Calculated properties

amorphous Ga2O3, Ga atom (with a share of the trapped electrons; neighbours O at 1.90, 1.94 and 2.01 Å; H at 2.07 Å; nearest metal Ga at 2.49 Å; 1.44 Å from the defect) at an O vacancy holding one H (charge -1; as H on metal; the missing O was bonded to 3 Ga; nearest metals Ga at 1.4 Å, Ga at 1.7 Å, Ga at 2.1 Å, Ga at 3.1 Å and Ga at 3.5 Å) by HSE06 ΔSCF on r2SCAN geometries (remark: not checked against measurements; a learned potential made the glass; metals trap two of the electrons; without the cell's charged background, about 0.2 eV higher per unit of positive charge) -> Ga 2p binding energy relative to the average for gallium in the defect-free film -0.85 eV
amorphous Ga-Zn oxide (Ga:Zn = 5:1), Ga atom (neighbours O at 1.82, 1.84 and 1.95 Å; H at 1.55 Å; nearest metal Ga at 3.12 Å; 1.55 Å from the defect) at an O vacancy holding one H (charge +1; as H on metal; the missing O was bonded to 3 Ga; nearest metals Ga at 1.8 Å, Ga at 2.1 Å, Ga at 2.9 Å, Ga at 3.1 Å and Ga at 3.7 Å) by LAK ΔSCF on r2SCAN geometries (remark: not checked against measurements; a learned potential made the glass; includes a lasting rearrangement of the glass; without the cell's charged background, about 0.2 eV higher per unit of positive charge) -> Ga 2p binding energy relative to the average for gallium in the defect-free film -0.26 eV
amorphous In-Ga mixed oxide with a molar In-to-Ga ratio of 2:1, Ga atom (neighbours O at 1.82, 1.86 and 1.90 Å; H at 1.53 Å; nearest metal In at 3.00 Å; 1.53 Å from the defect) at an O vacancy holding one H (charge -1; as H on metal; the missing O was bonded to 2 In and 2 Ga; nearest metals In at 1.6 Å, In at 2.0 Å, Ga at 2.2 Å, Ga at 3.0 Å and Ga at 3.3 Å) by r2SCAN ΔSCF (remark: not checked against measurements; a learned potential made the glass; it may ionize in a larger cell; metals trap two of the electrons, and in HSE06 such forms are almost never as stable as charge +1; includes a lasting rearrangement of the glass; without the cell's charged background, about 0.2 eV higher per unit of positive charge) -> Ga 2p binding energy relative to the average for gallium in the defect-free film -0.56 eV
amorphous In-Ga mixed oxide with a molar In-to-Ga ratio of 1:2, Ga atom (with a share of the trapped electrons; neighbours O at 1.89, 1.91 and 2.04 Å; nearest metal In at 2.59 Å; 2.1 Å from the defect) at an O vacancy (charge 0; the missing O was bonded to 3 In and 1 Ga; nearest metals In at 1.7 Å, Ga at 2.1 Å, In at 2.3 Å, In at 2.4 Å and Ga at 3.0 Å) by r2SCAN ΔSCF (remark: not checked against measurements; a learned potential made the glass) -> Ga 2p binding energy relative to the average for gallium in the defect-free film -0.20 eV
SiO2/GaN (polar faces), Ga atom (bonded to 3 N at 1.87 to 1.89 Å; 2.3 Å from the defect's centre; 1.1 Å into the GaN from the interface at the Ga face (0001) of GaN) at an O vacancy (charge +2; 0.7 Å into the amorphous SiO2 from the interface at the Ga face (0001) of GaN) in a stack by HSE06 ΔSCF (remark: atoms' shifts narrowly missed their lab check; one small model of the interface) -> Ga 2p chemical shift relative to the same atom in the absence of the defect 1.40 eV
amorphous Ga-Zn mixed oxide with a molar Ga-to-Zn ratio of 2:1, Ga atom (with a share of the trapped electrons; neighbours O at 1.85, 1.85 and 2.19 Å; nearest metal Zn at 2.39 Å; 2.82 Å from the defect) at interstitial H (charge -1; as a hydroxyl; nearest metals Ga at 2.5 Å, Zn at 2.5 Å, Ga at 2.5 Å, Ga at 2.7 Å and Ga at 2.8 Å) by r2SCAN ΔSCF (remark: not checked against measurements; a learned potential made the glass; metals trap two of the electrons; without the cell's charged background, about 0.2 eV higher per unit of positive charge) -> Ga 2p binding energy relative to the average for gallium in the defect-free film -0.36 eV
amorphous SiO2 on an amorphous InGaZnO4 substrate (structural model 2), Ga atom (bonded to 3 O at 1.82 to 1.89 Å and 1 N at 1.91 Å; bonded to the added N; 4.1 Å into the amorphous InGaZnO4 from the interface) at an O vacancy with added N (charge -1; 2.2 Å into the amorphous InGaZnO4 from the interface) in a stack by r2SCAN ΔSCF on HSE06 geometries (remark: atoms' shifts narrowly missed their lab check; one small model of the interface; includes a wider rearrangement of the stack) -> Ga 2p chemical shift relative to the same atom in the absence of the defect -0.46 eV
amorphous In-Ga mixed oxide with a molar In-to-Ga ratio of 1:5, Ga atom (neighbours O at 1.77, 1.87, 1.88 and 2.06 Å; nearest metal Ga at 2.95 Å; 2.31 Å from the defect) at an O vacancy (charge +2; the missing O was bonded to 1 In and 2 Ga; nearest metals Ga at 2.1 Å, Ga at 2.3 Å, In at 2.4 Å, Ga at 3.1 Å and Ga at 3.2 Å) by LAK ΔSCF on r2SCAN geometries (remark: not checked against measurements; a learned potential made the glass; includes a lasting rearrangement of the glass; without the cell's charged background, about 0.2 eV higher per unit of positive charge) -> Ga 2p binding energy relative to the average for gallium in the defect-free film 0.12 eV
amorphous phase of In-Ga-Zn-O with 1:4:1 cation stoichiometry, Ga atom (with a share of the trapped electrons; neighbours O at 1.96, 1.96 and 1.96 Å; nearest metal In at 2.67 Å; 1.53 Å from the defect) at an O vacancy with one H 2.0 Å away (charge -1; as H on metal; the missing O was bonded to 1 In and 2 Ga; the metals nearest to the vacant site are Ga at 1.5 Å, In at 1.6 Å, Ga at 2.3 Å, Ga at 3.3 Å and Zn at 3.6 Å) by LAK ΔSCF on r2SCAN geometries (remark: not checked against measurements; a learned potential made the glass; metals trap two of the electrons, and in HSE06 such forms are almost never as stable as charge +1; without the cell's charged background, about 0.2 eV higher per unit of positive charge) -> Ga 2p binding energy relative to the average for gallium in the defect-free film 0.18 eV
amorphous In-Ga-Zn oxide (In:Ga:Zn = 2:1:3), Ga atom (neighbours O at 1.90, 1.91, 1.92, 1.98 and 2.14 Å; nearest metal Zn at 2.78 Å), defect-free, quenched sample 7 by r2SCAN ΔSCF (remark: not checked against measurements; a learned potential made the glass) -> Ga 2p binding energy relative to the average for gallium in the defect-free film 0.13 eV
amorphous phase of In-Ga-Zn-O with 1:2:1 cation stoichiometry, Ga atom (neighbours O at 1.84, 1.85, 1.87 and 1.90 Å; nearest metal Ga at 2.80 Å; 1.93 Å from the defect) at an O vacancy (charge +2; the missing O was bonded to 2 Ga and 1 Zn; nearest metals Ga at 1.9 Å, Zn at 2.3 Å, Ga at 2.6 Å, Zn at 3.2 Å and Zn at 3.2 Å) by r2SCAN ΔSCF (remark: not checked against measurements; a learned potential made the glass; without the cell's charged background, about 0.2 eV higher per unit of positive charge) -> Ga 2p binding energy relative to the average for gallium in the defect-free film 0.80 eV
commensurately strained Al0.25Ga0.75N on (0001) GaN, Ga atom (bonded to 3 N at 1.86 to 1.87 Å; 2.4 Å from the defect's centre; 6.0 Å into the GaN from the interface at the Ga face (0001) of GaN) at an N vacancy (charge +3; 6.2 Å into the GaN from the interface at the N face (000-1) of GaN) in a stack by HSE06 ΔSCF (remark: atoms' shifts narrowly missed their lab check; one small model of the interface; the alloy is an ordered stand-in) -> Ga 2p chemical shift relative to the same atom in the absence of the defect 1.96 eV
InGaZnO4 (amorphous, low density, 5.53 g/cm³), Ga atom (neighbours O at 1.85, 1.87, 1.91, 1.97 and 2.10 Å; nearest metal Zn at 2.71 Å; 2.73 Å from the defect) at interstitial H (charge +1; as a hydroxyl; nearest metals Zn at 2.4 Å, Ga at 2.7 Å, Zn at 2.8 Å, Ga at 2.8 Å and Zn at 2.9 Å) by LAK ΔSCF on r2SCAN geometries (remark: not checked against measurements; a learned potential made the glass; without the cell's charged background, about 0.2 eV higher per unit of positive charge) -> Ga 2p binding energy relative to the average for gallium in the defect-free film 0.17 eV
a-Al2O3 on a-InGaZnO4, Ga atom (bonded to 1 H at 1.70 Å and 4 O at 1.88 to 1.95 Å; bonded to the added H; 0.8 Å into the amorphous InGaZnO4 from the interface) at an O vacancy with added 2 H (charge +2; 1.7 Å into the amorphous InGaZnO4 from the interface) in a stack by PBEsol ΔSCF on HSE06 geometries (remark: atoms' shifts narrowly missed their lab check; one small model of the interface) -> Ga 2p chemical shift relative to the same atom in the absence of the defect 0.62 eV, initial-state term of ΔEB(Ga 2p) relative to the same atom in the defect-free model 0.88 eV, final-state contribution to the Ga 2p core-level shift relative to the same atom without the defect -0.26 eV
amorphous Ga-Zn oxide (Ga:Zn = 1:2), Ga atom (neighbours O at 1.86, 1.89, 2.07 and 2.10 Å; H at 1.67 Å; nearest metal Zn at 2.83 Å; 1.67 Å from the defect) at an O vacancy holding one H (charge +1; as H on metal; the missing O was bonded to 1 Ga and 3 Zn; nearest metals Ga at 1.9 Å, Zn at 2.0 Å, Zn at 2.5 Å, Zn at 2.6 Å and Zn at 3.5 Å) by LAK ΔSCF on r2SCAN geometries (remark: not checked against measurements; a learned potential made the glass; without the cell's charged background, about 0.2 eV higher per unit of positive charge) -> Ga 2p binding energy relative to the average for gallium in the defect-free film 0.29 eV
GaP, vacancy–cadmium defect pair (V_P–Cd_Ga), charge +2, atom: Ga with 3 P at 2.29 to 2.30 Å, 2.9 Å from the defect by PBEsol ΔSCF on r2SCAN geometries (remark: such values missed their lab check, which had only other elements; one k-point can split like atoms by about 0.3 eV; less sure, as charge may have moved towards the hole) -> Ga 2p core-electron binding energy shift (ΔCEBE) relative to the pristine lattice 1.10 eV